PET-MAD-S 1.6 (machine-learned potential) run on tetragonal Au5Zn4Al (110) surface (P4/mmm), 6.7 Å slab finished: surface energy = 0.8 J/m2
HISS run on tetragonal Nb4Mo (110) surface (I4/m), 10.3 Å slab (remark: doubtful: it includes the strain energy of another functional's geometry) finished: surface energy = 2.6 J/m2
PBEsol run on tetragonal CoAu2Zn5 (100) surface (I4/mmm), 5.9 Å slab finished: surface energy = 1.3 J/m2
HSE06 run on tetragonal In2GeS (110) surface (I-42d), 8.5 Å slab finished: surface energy = 0.5 J/m2
SevenNet-0 (machine-learned potential) run on NbMo3 (Fm-3m), (110) surface, 8.9 Å film finished: surface energy = 2.3 J/m2
PET-OMAD-S (machine-learned potential) run on Zr4RuRh (P4/mmm), (110) surface, 6.9 Å film finished: surface energy = 1.7 J/m2
r2SCAN run on tetragonal HfNb2Si2 (100) surface (P4/mbm), 13.6 Å slab finished: surface energy = 2.8 J/m2
SevenNet-0 (machine-learned potential) run on tetragonal Mn2Ga5 (100) surface (P4/mbm), 4.3 Å slab finished: surface energy = 1.0 J/m2